Relaxed structures from a DFT study of Ge on In's site at the In core of the perfect 60° dislocation in InP (F-43m)

They can include metastable forms and reference structures, such as a clean host or a free molecule. Learned potentials proposed many of the starting structures, and made any amorphous part.

The defect in the dipole's cell (GeIn287P288, charge +1), relaxed in r2SCAN:
576
Lattice="19.6787 -20.5315 -0.9592 23.5939 20.5315 0.4259 0 0 16.707" pbc="T T T"
P 25.794 -0.466 -0.314
P 23.935 -3.845 -0.057
In 19.052 -2.973 -0.064
P 16.712 -3.88 0.041
In 26.343 -2.992 -0.05
P 21.714 -7.254 0.125
P 29.088 -7.19 0.141
In 24.118 -6.407 0.094
P 31.561 -3.572 0.107
P 21.52 -17.536 0.208
In 23.98 -16.66 0.202
P 24.14 -14.092 0.223
In 26.587 -13.26 0.23
P 26.643 -10.671 0.193
In 21.782 -9.814 0.201
In 29.078 -9.808 0.219
In 16.91 -6.416 0.207
In 31.514 -6.239 0.198
P 11.416 -0.631 0.237
In 16.839 -16.666 0.265
P 16.955 -14.118 0.334
In 19.354 -13.235 0.262
P 19.382 -10.681 0.26
In 14.631 -9.843 0.395
P 14.554 -7.316 0.408
P 12.251 -10.708 0.533
In 12.06 -3.084 0.454
In 34.156 -2.885 0.451
In 9.828 -6.617 0.64
P 42.132 -0.467 0.581
In 37.485 0.471 0.646
P 7.413 -7.337 0.764
P 9.801 -4.13 0.802
P 34.962 -0.325 0.831
P 38.026 2.974 0.75
In 5.356 -2.937 0.93
In 33.483 4.071 0.912
In 35.876 7.315 0.88
P 33.464 6.566 1.008
P 6.035 -0.452 1.14
In 1.317 0.465 1.103
P 31.118 3.226 1.088
In 31.021 10.68 1.103
In 8.57 0.383 1.163
P 9.214 2.896 1.194
In 28.66 7.351 1.169
P 28.623 9.873 1.204
In 11.796 3.604 1.28
P 11.775 6.253 1.257
P 26.313 6.423 1.303
In 14.188 7.207 1.322
P 14.209 9.827 1.259
P 21.486 9.814 1.341
In 16.643 10.674 1.324
In 23.884 10.692 1.306
P 23.951 13.248 1.344
P 16.724 13.263 1.327
In 26.346 14.148 1.295
P 16.857 2.956 1.445
In 26.446 3.882 1.356
P 19.114 6.394 1.383
In 21.518 7.253 1.37
In 19.174 14.091 1.367
P 19.4 16.656 1.433
P 26.542 16.697 1.392
In 21.863 17.544 1.437
P 14.922 -0.556 1.469
P 24.11 2.959 1.471
In 19.262 3.827 1.474
In 17.262 0.404 1.634
P 22.168 -0.462 1.729
In 24.53 0.429 1.726
P 29.428 -0.402 1.771
P 20.281 -3.851 2.044
In 22.661 -2.99 2.006
In 31.506 0.924 1.986
P 27.68 -3.794 2.077
In 15.5 -3.005 2.11
In 30.121 -2.913 2.142
P 25.377 -7.24 2.194
In 20.486 -6.403 2.207
In 27.798 -6.379 2.212
P 17.945 -17.568 2.347
In 20.369 -16.657 2.303
P 20.528 -14.1 2.344
In 22.947 -13.231 2.312
P 22.995 -10.665 2.29
P 30.277 -10.726 2.32
In 25.416 -9.817 2.274
P 18.108 -7.281 2.295
P 32.728 -7.164 2.309
In 15.798 -13.249 2.433
In 18.187 -9.828 2.353
P 15.802 -10.71 2.472
In 13.364 -6.478 2.51
In 35.198 -6.393 2.451
P 13.22 -3.959 2.521
P 35.39 -3.806 2.505
In 11.055 -9.906 2.638
In 37.915 -2.997 2.566
P 11.017 -7.402 2.711
P 38.571 -0.489 2.702
In 41.03 0.435 2.68
Ge 34.038 0.751 2.761
In 6.287 -6.446 2.872
In 8.772 -3.178 2.919
In 36.976 3.892 2.855
P 6.371 -3.912 3
P 34.561 3.032 2.967
P 36.995 6.417 2.956
In 32.263 7.376 3.103
P 2.439 -0.43 3.19
In 4.914 0.459 3.224
P 5.48 2.989 3.249
In 29.9 4.068 3.186
P 32.225 9.882 3.176
P 9.521 -0.735 3.283
In 7.992 3.793 3.278
P 8.106 6.38 3.282
P 29.87 6.568 3.25
In 10.57 7.182 3.333
In 13.004 10.738 3.333
In 27.446 10.724 3.306
In 13.556 0.256 3.433
P 13.139 2.84 3.391
P 15.452 6.371 3.427
In 25.112 7.282 3.396
P 17.86 9.817 3.42
P 25.069 9.83 3.388
In 20.282 10.666 3.431
P 27.482 13.26 3.371
In 22.782 14.11 3.441
P 27.644 3.011 3.453
In 15.553 3.782 3.502
In 22.894 3.843 3.547
P 22.735 6.397 3.461
In 17.873 7.237 3.463
P 20.364 13.232 3.452
P 23.007 16.667 3.518
In 25.431 17.586 3.493
P 20.516 2.968 3.582
P 18.544 -0.458 3.766
P 25.785 -0.466 3.841
In 20.915 0.425 3.781
In 28.102 0.511 3.793
P 23.934 -3.845 4.12
In 19.05 -2.975 4.112
In 26.342 -2.989 4.131
P 16.71 -3.883 4.216
P 21.713 -7.255 4.302
P 29.087 -7.192 4.318
In 24.117 -6.408 4.271
P 31.559 -3.577 4.282
P 21.52 -17.536 4.387
In 16.826 -16.671 4.442
In 23.98 -16.66 4.38
P 24.14 -14.092 4.4
In 26.587 -13.26 4.406
In 19.35 -13.237 4.436
P 19.38 -10.683 4.437
P 26.643 -10.672 4.37
In 21.781 -9.815 4.376
In 29.077 -9.809 4.395
In 16.907 -6.42 4.383
In 31.513 -6.241 4.376
P 11.417 -0.632 4.415
P 16.951 -14.122 4.511
In 34.157 -2.866 4.542
In 14.624 -9.851 4.571
P 14.551 -7.323 4.583
In 12.06 -3.084 4.631
P 12.245 -10.724 4.706
P 34.888 -0.309 4.679
In 9.828 -6.616 4.818
P 42.134 -0.469 4.763
In 37.444 0.466 4.756
P 7.413 -7.336 4.942
P 38.009 2.966 4.944
P 9.801 -4.13 4.979
In 5.355 -2.938 5.108
In 33.439 4.011 5.102
P 33.452 6.52 5.15
In 35.86 7.295 5.062
P 31.089 3.129 5.223
P 6.034 -0.452 5.318
In 8.57 0.383 5.342
In 1.319 0.464 5.284
In 31.02 10.681 5.281
P 9.214 2.896 5.371
P 11.775 6.253 5.434
In 28.656 7.357 5.355
P 14.209 9.827 5.437
P 28.621 9.877 5.384
In 11.796 3.604 5.457
In 26.441 3.88 5.54
P 26.312 6.423 5.481
In 14.189 7.207 5.499
In 21.518 7.252 5.548
P 21.486 9.814 5.52
In 16.642 10.677 5.504
In 23.884 10.692 5.484
P 23.951 13.248 5.523
P 16.723 13.267 5.504
In 19.174 14.091 5.543
In 26.346 14.148 5.474
P 14.922 -0.557 5.646
P 16.857 2.955 5.622
P 24.106 2.958 5.648
P 19.114 6.393 5.561
P 19.399 16.656 5.612
P 26.541 16.696 5.571
In 21.861 17.542 5.614
In 19.262 3.826 5.652
In 17.262 0.403 5.811
P 22.167 -0.462 5.903
P 29.303 -0.436 5.928
In 24.53 0.427 5.892
P 20.281 -3.849 6.22
In 22.661 -2.989 6.183
P 27.673 -3.812 6.254
In 15.5 -3.006 6.287
In 30.109 -2.911 6.318
In 31.385 0.841 6.283
P 25.371 -7.248 6.371
In 20.489 -6.4 6.384
In 27.792 -6.391 6.391
P 17.935 -17.572 6.521
In 20.36 -16.66 6.478
P 20.523 -14.102 6.519
In 22.943 -13.234 6.488
P 22.991 -10.669 6.466
P 30.279 -10.724 6.496
In 18.193 -9.819 6.53
In 25.412 -9.823 6.451
P 18.111 -7.274 6.472
P 32.729 -7.157 6.486
In 15.814 -13.228 6.612
P 15.81 -10.693 6.649
In 35.192 -6.353 6.612
P 35.365 -3.75 6.648
In 13.363 -6.482 6.685
P 13.221 -3.962 6.696
In 37.9 -2.985 6.736
In 11.053 -9.914 6.812
P 38.511 -0.471 6.846
In 40.988 0.436 6.839
P 11.017 -7.408 6.885
In 6.287 -6.445 7.049
In 34.036 0.704 6.975
In 36.965 3.934 7.048
In 8.772 -3.177 7.096
P 37.019 6.454 7.137
P 6.371 -3.912 7.178
P 34.572 3.167 7.172
In 29.918 4.033 7.334
In 32.271 7.348 7.262
P 32.227 9.861 7.342
P 2.438 -0.432 7.37
In 4.913 0.459 7.403
P 5.48 2.989 7.427
P 29.877 6.539 7.415
P 9.521 -0.735 7.462
In 7.992 3.794 7.455
P 8.106 6.38 7.459
In 10.571 7.184 7.509
In 13.005 10.744 7.51
In 27.446 10.725 7.487
In 13.558 0.256 7.61
P 13.139 2.84 7.568
P 27.647 3.005 7.629
P 15.453 6.371 7.604
P 22.736 6.396 7.64
In 17.873 7.239 7.641
In 25.112 7.282 7.575
P 17.86 9.819 7.598
P 25.069 9.83 7.567
In 20.282 10.668 7.609
P 20.361 13.235 7.631
P 27.482 13.261 7.55
In 22.78 14.111 7.62
In 15.555 3.782 7.68
In 22.894 3.842 7.726
P 23.004 16.668 7.697
In 25.429 17.585 7.671
P 20.516 2.969 7.76
P 18.545 -0.456 7.942
P 25.746 -0.479 8.024
In 20.916 0.426 7.957
In 28.055 0.494 7.972
P 23.929 -3.851 8.297
In 19.051 -2.974 8.289
In 26.337 -2.997 8.307
In 24.115 -6.412 8.448
P 16.711 -3.88 8.394
P 26.642 -10.674 8.546
P 21.711 -7.258 8.479
P 29.088 -7.194 8.495
P 31.567 -3.572 8.459
P 21.514 -17.537 8.561
In 16.819 -16.675 8.62
In 23.976 -16.661 8.555
P 24.138 -14.093 8.576
In 26.585 -13.262 8.583
In 19.352 -13.239 8.614
P 19.381 -10.684 8.613
In 21.78 -9.817 8.554
In 29.077 -9.81 8.572
In 16.909 -6.416 8.56
In 31.511 -6.233 8.553
P 11.418 -0.633 8.592
P 16.955 -14.124 8.688
In 14.628 -9.844 8.75
P 14.553 -7.317 8.761
In 12.061 -3.086 8.806
In 34.186 -2.889 8.761
P 12.248 -10.711 8.885
P 42.108 -0.46 8.927
In 9.829 -6.619 8.992
P 34.993 -0.411 9.016
In 37.465 0.444 8.968
P 7.415 -7.344 9.114
P 38.01 2.959 9.116
P 9.802 -4.132 9.154
In 35.864 7.308 9.241
In 5.354 -2.939 9.286
In 33.451 4.063 9.288
P 33.449 6.565 9.346
P 31.099 3.165 9.408
In 31.025 10.672 9.449
P 6.032 -0.453 9.497
In 8.567 0.383 9.518
In 1.3 0.465 9.454
P 9.213 2.896 9.548
In 28.668 7.342 9.523
In 11.796 3.605 9.633
P 11.775 6.254 9.61
P 14.208 9.83 9.613
P 28.627 9.865 9.556
In 26.448 3.879 9.714
P 19.115 6.396 9.739
P 26.317 6.421 9.657
In 14.189 7.21 9.675
In 21.52 7.253 9.727
P 21.486 9.816 9.698
In 16.639 10.692 9.674
In 23.884 10.692 9.663
P 23.949 13.248 9.701
P 16.712 13.287 9.669
In 19.166 14.101 9.717
In 26.345 14.147 9.652
P 26.539 16.696 9.75
P 14.925 -0.554 9.823
P 16.86 2.957 9.8
P 24.11 2.958 9.827
In 19.264 3.828 9.831
P 19.386 16.667 9.784
In 21.85 17.548 9.789
In 17.266 0.405 9.989
P 22.158 -0.464 10.085
P 29.316 -0.424 10.088
In 24.518 0.426 10.079
P 20.28 -3.85 10.398
P 27.675 -3.809 10.429
In 22.66 -2.991 10.36
In 31.419 0.848 10.387
P 25.373 -7.247 10.548
In 15.501 -3.003 10.464
In 30.11 -2.902 10.484
P 22.992 -10.668 10.643
In 25.414 -9.823 10.628
P 18.11 -7.274 10.649
In 20.488 -6.4 10.561
In 27.793 -6.388 10.566
P 17.94 -17.571 10.698
In 20.362 -16.659 10.655
P 20.527 -14.102 10.697
In 22.945 -13.234 10.665
P 30.277 -10.727 10.674
In 18.194 -9.819 10.706
P 32.727 -7.161 10.663
In 15.814 -13.229 10.786
P 15.811 -10.694 10.825
In 35.194 -6.379 10.808
In 13.364 -6.477 10.863
P 13.222 -3.958 10.874
P 35.376 -3.794 10.862
In 37.898 -2.989 10.921
In 11.055 -9.906 10.99
In 41.004 0.436 11.032
P 11.018 -7.401 11.064
P 38.545 -0.481 11.053
In 6.29 -6.452 11.223
In 34.046 0.681 11.176
In 36.963 3.928 11.216
In 8.774 -3.179 11.271
P 34.572 3.157 11.346
P 37.021 6.451 11.311
P 6.373 -3.917 11.353
P 2.425 -0.428 11.542
In 29.921 4.04 11.511
In 32.266 7.374 11.451
P 32.225 9.882 11.527
P 9.522 -0.736 11.636
In 4.904 0.459 11.577
P 5.477 2.988 11.602
In 7.989 3.793 11.631
P 8.104 6.379 11.636
P 29.879 6.546 11.599
P 13.139 2.841 11.744
In 10.569 7.182 11.686
P 25.073 9.828 11.742
In 13.002 10.742 11.687
In 27.453 10.717 11.659
P 27.485 13.254 11.725
In 13.557 0.257 11.786
P 27.652 3.008 11.808
P 15.452 6.374 11.78
P 22.74 6.396 11.817
In 17.871 7.247 11.815
In 25.119 7.279 11.752
P 17.854 9.829 11.771
In 20.278 10.674 11.784
P 20.355 13.241 11.805
In 22.775 14.115 11.794
In 25.423 17.588 11.847
P 20.521 2.97 11.938
In 15.554 3.784 11.856
In 22.9 3.842 11.905
P 22.997 16.673 11.871
P 18.547 -0.455 12.123
In 20.919 0.426 12.141
In 28.072 0.498 12.135
P 25.76 -0.474 12.202
P 23.931 -3.849 12.473
In 19.052 -2.973 12.466
In 26.339 -2.994 12.481
In 24.116 -6.41 12.624
P 16.712 -3.879 12.571
P 31.568 -3.571 12.632
P 21.517 -17.536 12.738
In 23.978 -16.661 12.733
P 26.643 -10.673 12.724
In 21.782 -9.816 12.73
In 29.077 -9.81 12.749
P 21.712 -7.256 12.655
P 29.088 -7.194 12.671
In 16.91 -6.415 12.737
In 31.512 -6.231 12.727
In 16.823 -16.674 12.795
P 24.139 -14.093 12.754
In 26.586 -13.261 12.76
In 19.354 -13.238 12.791
P 19.382 -10.683 12.79
P 11.417 -0.631 12.768
P 16.957 -14.123 12.863
In 14.629 -9.842 12.925
P 14.554 -7.315 12.938
In 34.184 -2.886 12.948
In 12.061 -3.083 12.985
P 12.25 -10.709 13.062
P 42.116 -0.463 13.119
In 37.459 0.446 13.15
In 9.829 -6.617 13.171
P 7.415 -7.34 13.296
P 9.803 -4.13 13.332
P 34.983 -0.406 13.254
P 38.014 2.96 13.289
In 33.461 4.067 13.449
In 35.866 7.311 13.411
In 5.355 -2.94 13.458
P 33.451 6.568 13.524
In 1.305 0.465 13.638
P 31.11 3.167 13.585
In 31.025 10.677 13.636
P 6.031 -0.452 13.667
In 8.567 0.382 13.692
P 9.213 2.896 13.724
In 28.67 7.344 13.704
P 28.627 9.867 13.737
In 11.795 3.605 13.81
P 11.775 6.254 13.787
P 26.321 6.42 13.837
P 14.208 9.83 13.79
In 23.884 10.693 13.835
In 26.346 14.147 13.824
In 26.456 3.877 13.893
P 19.114 6.397 13.911
In 14.188 7.21 13.852
In 21.518 7.254 13.899
P 21.485 9.817 13.87
In 16.639 10.687 13.859
P 23.95 13.25 13.872
P 16.715 13.28 13.866
In 19.167 14.099 13.899
P 26.54 16.696 13.921
P 14.923 -0.555 14
P 16.858 2.957 13.976
P 24.117 2.959 14.007
In 19.263 3.829 14.004
P 19.387 16.664 13.969
In 21.851 17.548 13.97
In 17.263 0.405 14.166
P 22.176 -0.459 14.266
P 29.324 -0.426 14.263
In 24.541 0.428 14.263
In 22.663 -2.988 14.536
P 20.283 -3.847 14.574
P 27.676 -3.808 14.605
In 15.501 -3.004 14.641
In 31.419 0.853 14.565
P 25.373 -7.246 14.724
In 20.491 -6.398 14.737
In 27.794 -6.388 14.741
In 30.112 -2.904 14.655
In 20.365 -16.658 14.832
In 22.945 -13.233 14.843
P 22.992 -10.667 14.821
In 25.414 -9.821 14.805
P 18.113 -7.272 14.826
P 32.729 -7.158 14.839
P 17.942 -17.571 14.874
P 20.526 -14.101 14.875
P 30.278 -10.724 14.851
In 18.196 -9.817 14.882
In 15.819 -13.225 14.96
P 15.813 -10.691 15.002
In 13.364 -6.478 15.04
In 35.193 -6.365 14.998
P 13.221 -3.959 15.052
P 35.369 -3.765 15.065
In 37.901 -2.988 15.105
In 11.055 -9.908 15.167
P 11.018 -7.403 15.242
P 38.527 -0.476 15.245
In 40.998 0.436 15.216
In 6.287 -6.446 15.401
In 8.773 -3.178 15.448
In 34.036 0.704 15.394
In 36.974 3.938 15.382
P 6.371 -3.912 15.529
P 34.581 3.173 15.516
P 37.024 6.457 15.484
In 32.273 7.363 15.635
P 2.439 -0.431 15.718
In 29.928 4.037 15.68
P 32.228 9.873 15.709
P 9.52 -0.735 15.812
In 4.913 0.459 15.753
P 5.48 2.989 15.779
In 7.991 3.794 15.808
P 8.106 6.38 15.813
P 29.883 6.542 15.782
In 27.447 10.724 15.835
P 13.138 2.84 15.921
In 10.57 7.184 15.863
In 25.113 7.282 15.924
P 17.86 9.817 15.948
P 25.069 9.831 15.917
In 13.005 10.743 15.864
P 27.482 13.26 15.9
In 13.556 0.257 15.963
P 27.664 3.003 15.992
In 15.553 3.782 16.032
P 15.452 6.371 15.956
P 22.736 6.398 15.991
In 17.873 7.238 15.991
In 20.282 10.668 15.96
P 20.362 13.235 15.98
In 22.78 14.112 15.97
P 23.005 16.669 16.046
In 25.43 17.586 16.022
P 20.517 2.97 16.112
In 22.895 3.843 16.078
P 18.546 -0.456 16.297
In 20.917 0.427 16.313
In 28.115 0.499 16.333
